α-cristobalite SiO2(101) slab with 4.9 single Si–OH groups per square nanometer of surface, reaction Si-O-H* + Zr(NMe2)4 → Si-O-Zr(NMe2)3* + HNMe2 (next cycle's ligand exchange; following O-H* + SiCl4 → O-SiCl3* + HCl and then O-SiCl3* + H2O → O-SiCl2(OH)* + HCl and then O-SiCl2(OH)* + H2O → O-SiCl(OH)2* + HCl and then O-SiCl(OH)2* + H2O → O-Si(OH)3* + HCl; the grafted Si is bonded to one O of the surface), 1.63 nm² cell / r²SCAN+rVV10 / change in outward dipole moment per cell from the pre-reaction to the post-reaction surface (any gaseous product removed): 0.08 e Å
amorphous Si3N4 substrate covered with NH2 at 4.3 per nm² and NH at 4.3 per nm², etch step (*N)2Si(OH)2 + H2O(g) → (*N)Si(OH)3 + *NH (H2O breaking the Si-N back bond, with a neighbouring group of the surface as the proton's relay; once the site has reacted with 1 H2O), at the Si that starts bonded to O at 1.65, O at 1.66, N at 1.74 and N at 1.74 Å, whose 1.74 Å bond breaks, 1.16 nm² cell / r²SCAN+rVV10 (remark: its edge-sharing tetrahedra may be unusually reactive; one patch of a glass that a learned potential made; one site of one small amorphous model; the surface is metastable, as it has a lower form) / μ_⊥(products adsorbed) − μ_⊥(initial surface) per cell, positive toward the vacuum: -0.16 e Å
H-terminated Ge(110) (one H per surface Ge atom), etch step (*Ge)(*GeH)2Ge• + NF3(g) → (*Ge)(*GeH)2GeF + NF2(g) (the dangling bond taking F from NF3), 1.36 nm² cell / r²SCAN+rVV10 / μ_⊥(TS) − μ_⊥(initial surface) per cell, positive toward the vacuum: -0.02 e Å / net charge on the reacting Ge atom at the transition state from Hirshfeld population analysis: 0.04 e / net charge on the reacting N atom at the transition state from Hirshfeld population analysis: 0.21 e / net charge on the reacting F atom at the transition state from Hirshfeld population analysis: -0.13 e / change in outward dipole moment per cell after the reaction step and removal of any gaseous product, relative to the surface before the step: -0.14 e Å
clean Si(001)-2×1, reaction GeH3C4H9(g) → GeH2C4H9* + H* (dissociative adsorption) at neighbouring atoms of two dimers in one row (bare Si and bare Si), 2.36 nm² cell / r²SCAN+rVV10 (remark: a state with two lone dangling bonds may have a lower, spin-polarized form) / change in the supercell's outward dipole moment upon forming the adsorbed products from the surface before the step: 0.36 e Å
clean monoclinic ZrO2(001) surface, etch step Cl2(g) → Cl (on 1 O and 2 Zr) + Cl (on 1 Zr) (Cl2 breaking its Cl-Cl bond), 1.07 nm² cell / r²SCAN+rVV10 (remark: the molecule's bond ends only stretched, and its full parting wasn't followed; the surface is metastable, as it has a lower form) / μ_⊥(products adsorbed) − μ_⊥(initial surface) per cell, positive toward the vacuum: -0.22 e Å
hydroxylated m-HfO2(-111) slab carrying 2.3 terminal OH and 2.3 bridging OH groups per square nanometre, reaction O-H* + SnBr4 → O-SnBr3* + HBr (first ligand exchange), 1.31 nm² cell / r²SCAN+rVV10 / change in outward dipole moment per cell from the pre-reaction to the post-reaction surface (any gaseous product removed): -0.41 e Å
pristine amorphous Al2O3, etch step COF2(g) → COF (on 1 Al and 1 O) + F (on 1 Al), with the surface's O-Al parted (COF2 breaking its C-F bond), 1.11 nm² cell / r²SCAN+rVV10 (remark: one patch of a glass that a learned potential made; the saddle covers only a later part of the step) / μ_⊥(TS) − μ_⊥(initial surface) per cell, positive toward the vacuum: -0.12 e Å
(100)-oriented Si0.5Ge0.5 with every surface dimer passivated as Si–OH and Ge–H, on alternate sides of the dimer row, etch step (*GeH)(*Si)2Si(OH) + HF(g) + H2O(g) → (*GeH)(*Si)SiF(OH) + *SiH + H2O(g) (HF breaking the Si-Si back bond, with H2O as the proton's relay), at the Si that starts bonded to O at 1.66, Si at 2.35, Si at 2.36 and Ge at 2.47 Å, whose 2.35 Å bond breaks, 1.22 nm² cell / r²SCAN+rVV10 (remark: one random arrangement of the alloy; other bonds change too) / change in outward dipole moment per cell after the reaction step and removal of any gaseous product, relative to the surface before the step: -0.08 e Å